compound  space group  system  theory  remark  result
Na2KP  Fm-3m, No. 225  -  LAK  -  effective mass of electrons 0.19 m0
CuRuCaSi2(100) surface  I-4m2, No. 119  film 11.9 angstroms in thickness  N12  doubtful: it includes the strain energy of another functional's geometry  surface formation energy 1.64 J m⁻²
Tl2HgSiSe4  I-42m  neutral Si vacancy, 32-atom cell, from the pure elements  SOGGA  -  formation enthalpy 3.42 eV
Ge7Si3C4  Cm, No. 8  neutral germanium vacancy (site 5 of 7), 42-atom cell, chemical potentials of the pure elements  DFT-HSE06  doubtful: it includes the strain energy of another functional's geometry  formation enthalpy -0.83 eV